Calculated properties

Task: estimate the RPBE on rescaled PBEsol geometries result for adsorbed B* on the (0001) facet of ruthenium [P6_3/mmc, hexagonal] (unreconstructed, with the B step (close-packed, with a triangular microfacet), on the vicinal (01-19) surface with terraces 10.5 Å wide on average, between A and B steps in turn, one B per 8.1 Å of step) (remark: the same calculation in r2SCAN+rVV10 missed its lab check).
Answer: energetic preference for the best step site over the best terrace site (positive for accumulation at steps) 0.23 eV, ΔE_step per unit step length (B, terrace → step) -28 meV/Å, log10 enrichment factor of the preferred step site over the preferred terrace site from dilute-limit Boltzmann statistics at 25 °C 3.9, log10 enrichment factor of the preferred step site over the preferred terrace site from dilute-limit Boltzmann statistics at 200 °C 2.4 and log10 enrichment factor of the preferred step site over the preferred terrace site from dilute-limit Boltzmann statistics at 400 °C 1.7

Q: What does HSE06 on r2SCAN geometries give for an In atom (bonded to 5 O at 2.05 to 2.50 Å) in amorphous In-Zn mixed oxide with a molar In-to-Zn ratio of 5:1 (defect-free, quenched sample 7) (remark: such values missed their lab check, which had only other elements; a learned potential made the glass)?
A: The C_Q(¹¹⁵In) is 205 MHz.

Task: estimate the r2SCAN molecular dynamics result for the Sb primary knock-on atom (PKA) in gallium antimonide [F-43m, cubic] (bonded to 4 Ga, 144-atom cell at 0 K, kicked about 3° off [110], 33° from pointing at a bonded neighbour, on a line that passes 0.2 Å from the Sb atom 4.3 Å ahead, one trajectory after a recoil of 15.7 eV).
Answer: potential energy relative to the perfect crystal at 7.47 fs 0.68 eV, potential energy relative to the perfect crystal at 12.12 fs 1.80 eV, potential energy relative to the perfect crystal at 17 fs 3.31 eV, potential energy relative to the perfect crystal at 25.07 fs 4.88 eV, potential energy relative to the perfect crystal at 34.29 fs 4.37 eV and potential energy relative to the perfect crystal at 50.88 fs 5.90 eV

Task: estimate the r2SCAN result for an O atom (bonded to 1 In and 3 Zn; 3.04 Å from the defect) at an O vacancy (charge 0; the missing O was bonded to 2 In and 2 Zn; nearest metals In at 1.8 Å, Zn at 1.8 Å, Zn at 2.5 Å, In at 2.7 Å and Zn at 3.1 Å) in amorphous In-Zn mixed oxide with a molar In-to-Zn ratio of 1:2 (remark: such values missed their lab check; a learned potential made the glass).
Answer: nuclear quadrupole coupling constant C_Q of ¹⁷O 1.93 MHz and EFG asymmetry parameter η 0.74

Q: What does binary-encounter-Bethe (BEB) theory on G0W0 levels//ωB97X-D3(BJ) give for gaseous RuCl(CO)3 (name: tricarbonylchlororuthenium) (remark: not checked against measurements)?
A: The electron collisional ionisation rate coefficient in a Maxwellian plasma with kT_e = 2 eV is 5.5e-16 m³/s, the electron collisional ionisation rate coefficient in a Maxwellian plasma with kT_e = 3 eV is 4.1e-15 m³/s, the electron collisional ionisation rate coefficient in a Maxwellian plasma with kT_e = 5 eV is 2.5e-14 m³/s and the electron collisional ionisation rate coefficient in a Maxwellian plasma with kT_e = 10 eV is 1.2e-13 m³/s.

Q: What does optB88-vdW//rev-vdW-DF2 give for adsorbed CH on the (100) surface of iridium (1.19 nm² cell)?
A: The mean formation energy per adsorbate at 10.1 per nm², against CH4(g) and H2(g) is 0.79 eV, the mean formation energy per adsorbate at 11.8 per nm², against CH4(g) and H2(g) is 0.96 eV and the mean formation energy per adsorbate at 13.4 per nm², against CH4(g) and H2(g) is 1.11 eV.

Task: estimate the CCSD(T)//ωB97X-D3(BJ) result for the metathesis reaction ZrF4 + SiCl4 → ZrClF3 + SiCl3F in the gas phase (remark: not checked against measurements).
Answer: enthalpy change of the reaction at 298 K -33.7 kJ mol⁻¹

Q: What does LAK on r2SCAN geometries give for an O atom (bonded to 1 In, 1 Ga and 1 Zn; 2.61 Å from the defect) at interstitial H (charge -1; as H on metal; nearest metals In at 1.8 Å, Zn at 1.9 Å, Ga at 2.7 Å, Zn at 2.8 Å and In at 3.6 Å) in amorphous mixed oxide of indium, gallium and zinc in the atomic proportions 2:1:2 (remark: such values missed their lab check; a learned potential made the glass; usually not the lowest form at this charge; includes a lasting rearrangement of the glass)?
A: The nuclear quadrupole coupling constant C_Q of ¹⁷O is 5.68 MHz.